Simulation summary

C11H9Cl2NO2 (P-1) by HSE06 → calculated Eg 3.85 eV
InLaNY2 (P4/mmm) by r2SCAN → shear modulus G 57.3 GPa, Young modulus 140 GPa, negative ratio of transverse to axial strain 0.22, ρ_calc 6.16 g/cm³, bulk modulus of elasticity 82.8 GPa, elastic anisotropy (universal index) 0.16